DFT results

According to PBE0-D3(BJ)//ωB97X-D3(BJ), gas-phase Br⁺ formation via e⁻ + TaBr → Ta + Br⁺ + 2e⁻ (remark: not checked against measurements; includes a large, rough spin-orbit shift; a ground state's spin is unsure; an atom's spin-orbit lowering may be too small) has a thermochemical threshold energy at 0 K of 15.39 eV.
According to B2GP-PLYP-D3(BJ)//ωB97X-D3(BJ), the gas-phase dissociative electron attachment e⁻ + YCl3(NHMe2) → YCl3⁻ + HNMe2 (remark: not checked against measurements) has a thermochemical threshold energy at 0 K of 0.26 eV.
According to PBE0-D3(BJ)//ωB97X-D3(BJ), the gas-phase dissociative electron attachment e⁻ + i-C3F7CN → CF3CFCN⁻ + CF3 (parent molecule: heptafluoroisobutyronitrile) (remark: not checked against measurements) has a thermochemical threshold energy at 0 K of 0.61 eV.
At the B2GP-PLYP-D3(BJ)//ωB97X-D3(BJ) level, the gas-phase dissociative electron attachment e⁻ + GeHMe2Cl → GeHMeCl⁻ + CH3 (remark: not checked against measurements) shows a thermochemical threshold energy at 0 K of 1.31 eV.
At the B2GP-PLYP-D3(BJ)//ωB97X-D3(BJ) level, dissociative electron attachment to gas-phase SiCl(NH3) yielding Cl⁻ and Si(NH3) (remark: not checked against measurements) shows a thermochemical threshold energy at 0 K of 0.75 eV.
At the ωB97M-V//ωB97X-D3(BJ) level, the gas-phase dissociative electron attachment e⁻ + GeCl(OEt) → Ge(OEt) + Cl⁻ (remark: not checked against measurements) shows a thermochemical threshold energy at 0 K of 0.74 eV.
At the PBE0-D3(BJ)//ωB97X-D3(BJ) level, the gas-phase ion-pair dissociation e⁻ + WI3 → WI2⁺ + I⁻ + e⁻ (remark: not checked against measurements) shows a thermochemical threshold energy at 0 K of 7.82 eV.
According to B2GP-PLYP-D3(BJ)//ωB97X-D3(BJ), the gas-phase dissociative electron attachment e⁻ + AlMe2(SH) → AlMe(SH)⁻ + CH3 (remark: not checked against measurements) has a thermochemical threshold energy at 0 K of 2.09 eV.
According to B2GP-PLYP-D3(BJ)//ωB97X-D3(BJ), the gas-phase ion-pair formation e⁻ + C2H3 → CH2C⁺ + H⁻ + e⁻ (parent molecule: vinyl radical) (remark: not checked against measurements) has a thermochemical threshold energy at 0 K of 14.12 eV.
According to PBE0-D3(BJ)//ωB97X-D3(BJ), the gas-phase dissociative ionization e⁻ + C2F5CH=CH2 → CH2CHCF2 + CF3⁺ + 2 e⁻ (parent molecule: 3,3,4,4,4-pentafluoro-1-butene) has a thermochemical threshold energy at 0 K of 12.32 eV.
According to CCSD(T)//ωB97X-D3(BJ), the gas-phase dissociative electron attachment e⁻ + ZnCl(OH) → Zn(OH) + Cl⁻ (remark: not checked against measurements) has a thermochemical threshold energy at 0 K of 1.04 eV.
According to r2SCAN-D4//ωB97X-D3(BJ), the gas-phase dissociative ionization e⁻ + Ge(OEt)2 → Ge(OEt)⁺ + OEt + 2 e⁻ (remark: not checked against measurements; a structure keeps a stray imaginary mode) has a thermochemical threshold energy at 0 K of 10.20 eV.
At the CCSD(T)//ωB97X-D3(BJ) level, the gas-phase dissociative electron attachment e⁻ + 1,3-C4H6 → C2H3⁻ + C2H3 (parent molecule: 1,3-butadiene) (remark: not checked against measurements) shows a thermochemical threshold energy at 0 K of 4.24 eV.
According to PBE0-D3(BJ)//ωB97X-D3(BJ), the gas-phase dissociative ionization e⁻ + WCl5(NHMe2) → WCl4(NHMe2)⁺ + Cl + 2 e⁻ (remark: not checked against measurements) has a thermochemical threshold energy at 0 K of 10.11 eV.
At the ωB97M-V//ωB97X-D3(BJ) level, the gas-phase dissociative ionization e⁻ + CuCl(CNMe) → CuCl⁺ + CNMe + 2 e⁻ (CNMe: methyl isocyanide) (remark: not checked against measurements; unsure, as CCSD(T) disagrees) shows a thermochemical threshold energy at 0 K of 12.17 eV.
According to ωB97M-V//ωB97X-D3(BJ), the gas-phase dissociative electron attachment e⁻ + WO → W⁻ + O (remark: not checked against measurements; includes a large, rough spin-orbit shift; a ground state's spin is unsure) has a thermochemical threshold energy at 0 K of 6.25 eV.
According to B2GP-PLYP-D3(BJ)//ωB97X-D3(BJ), the gas-phase dissociative electron attachment e⁻ + InMe2(vinyl) → InMe2⁻ + C2H3 (remark: not checked against measurements) has a thermochemical threshold energy at 0 K of 1.83 eV.
According to ωB97M-V//ωB97X-D3(BJ), the gas-phase dissociative ionization e⁻ + Ni(vtms)(CO)2 → Ni(CO)2 + SiMe3(vinyl)⁺ + 2 e⁻ (vtms: vinyltrimethylsilane) (remark: not checked against measurements) has a thermochemical threshold energy at 0 K of 10.56 eV.
At the ωB97M-V//ωB97X-D3(BJ) level, dissociative electron capture by gaseous SeH(NH2) to give Se(NH2)⁻ and atomic hydrogen (remark: not checked against measurements) shows a thermochemical threshold energy at 0 K of 1.46 eV.
At the CCSD(T)//ωB97X-D3(BJ) level, the gas-phase dissociative ionization e⁻ + InMe2Cl → InMe2⁺ + Cl + 2 e⁻ (remark: not checked against measurements) shows a thermochemical threshold energy at 0 K of 10.17 eV.
At the ωB97M-V//ωB97X-D3(BJ) level, the gas-phase dissociative electron attachment e⁻ + GeMe3(NEtMe) → GeMe2(NEtMe) + CH3⁻ (remark: not checked against measurements) shows a thermochemical threshold energy at 0 K of 3.24 eV.
According to ωB97M-V//ωB97X-D3(BJ), the gas-phase dissociative ionization e⁻ + GeH3Me → GeH3 + CH3⁺ + 2 e⁻ (remark: not checked against measurements) has a thermochemical threshold energy at 0 K of 13.04 eV.
According to CCSD(T)//ωB97X-D3(BJ), the gas-phase dissociative ionization e⁻ + AlMe3(NCMe) → AlMe2(NCMe)⁺ + CH3 + 2 e⁻ (NCMe: acetonitrile) (remark: not checked against measurements) has a thermochemical threshold energy at 0 K of 8.25 eV.
According to r2SCAN-D4//ωB97X-D3(BJ), the dissociative (e,2e) reaction of gas-phase GeH3 leading to neutral GeH2 and the H⁺ ion (remark: not checked against measurements) has a thermochemical threshold energy at 0 K of 16.21 eV.
According to r2SCAN-D4//ωB97X-D3(BJ), dissociative electron attachment to gas-phase Ir(SiH3)(CO)4 producing Ir(SiH3)(CO)3⁻ and CO (remark: not checked against measurements) has a thermochemical threshold energy at 0 K of -0.84 eV.
At the B2GP-PLYP-D3(BJ)//ωB97X-D3(BJ) level, the gas-phase dissociative ionization e⁻ + GeMe2(OH)2 → GeMe2(OH) + OH⁺ + 2 e⁻ (remark: not checked against measurements) shows a thermochemical threshold energy at 0 K of 17.54 eV.
According to B2GP-PLYP-D3(BJ)//ωB97X-D3(BJ), the gas-phase dissociative electron attachment e⁻ + YCp3 → YCp2 + Cp⁻ (remark: not checked against measurements) has a thermochemical threshold energy at 0 K of 2.41 eV.
According to PBE0-D3(BJ)//ωB97X-D3(BJ), the gas-phase dissociative ionization e⁻ + SeH(NCO) → SeH⁺ + NCO + 2 e⁻ (remark: not checked against measurements) has a thermochemical threshold energy at 0 K of 12.30 eV.
At the B2GP-PLYP-D3(BJ)//ωB97X-D3(BJ) level, the gas-phase dissociative ionization e⁻ + ZnFCl → ZnF + Cl⁺ + 2 e⁻ (remark: not checked against measurements) shows a thermochemical threshold energy at 0 K of 17.18 eV.
According to r2SCAN-D4//ωB97X-D3(BJ), the gas-phase dissociative electron attachment e⁻ + MoO(acac) → Mo(acac) + O⁻ (acac: acetylacetonato) (remark: not checked against measurements; a ground state's spin is unsure) has a thermochemical threshold energy at 0 K of 5.81 eV.
According to CCSD(T)//ωB97X-D3(BJ), dissociative electron ionisation of isolated Ir(OH) (products: Ir, OH⁺, 2 e⁻) (remark: not checked against measurements) has a thermochemical threshold energy at 0 K of 16.28 eV.
According to CCSD(T)//ωB97X-D3(BJ), the gas-phase dissociative ionization e⁻ + Hf(vinyl)Cl3 → HfCl3 + C2H3⁺ + 2 e⁻ (remark: not checked against measurements) has a thermochemical threshold energy at 0 K of 12.33 eV.